Computed values

* Zn and Zr co-doped wurtzite AlN (16.7% and 16.7% of cation sites, respectively), (0001)-oriented film at +1% biaxial strain, single Al32Zn8Zr8N48 special quasirandom structure, monodomain: LDA (remark: not checked against measurements) stress-form piezoelectric constant (e33) 2.65 C m⁻², stress-form piezoelectric constant (e31) -0.71 C m⁻², stress-form piezoelectric constant (e15) -0.29 C m⁻², effective piezoelectric stress coefficient e31,f of a clamped film -2.17 C m⁻²
* polar orthorhombic HfO2 doped with 50% Zr (cation-site basis), dopant-ordered by filling adjacent cation planes perpendicular to the Pca2_1 c axis in turn, zero external stress, Hf16Zr16O64 periodic cell, one domain, index 1 for the long axis and 3 for the polar axis, pointing along P relative to fluorite: r2SCAN+rVV10 (remark: not checked against measurements) stress-form piezoelectric constant (e33) -1.51 C m⁻², stress-form piezoelectric constant (e31) -1.60 C m⁻², stress-form piezoelectric constant (e32) -1.64 C m⁻², stress-form piezoelectric constant (e15) -0.24 C m⁻², stress-form piezoelectric constant (e24) 0.69 C m⁻²
* cation-codoped polar orthorhombic HfO2 containing Gd (12.5% of cation sites) and Ta (12.5% of cation sites), σ = 0, Hf24Gd4Ta4O64 SQS (one configuration), monodomain, direction 1 = longest axis, direction 3 = +P defined from the fluorite structure: HSE (remark: not checked against measurements) stress-form piezoelectric constant (e33) -1.66 C m⁻², stress-form piezoelectric constant (e31) -2.52 C m⁻², stress-form piezoelectric constant (e32) -1.66 C m⁻², stress-form piezoelectric constant (e15) -0.41 C m⁻², stress-form piezoelectric constant (e24) 0.60 C m⁻²
* wurtzite Al0.75Sc0.25N with substitutional Ti (8.33% of cations) and substitutional C (8.33% of anions), zero stress, single Al32Sc12Ti4C4N44 SQS, monodomain state: r²SCAN (remark: not checked against measurements) stress-form piezoelectric constant (e33) 2.51 C m⁻², stress-form piezoelectric constant (e31) -0.68 C m⁻², stress-form piezoelectric constant (e15) -0.19 C m⁻², effective piezoelectric stress coefficient e31,f of a clamped film -2.14 C m⁻²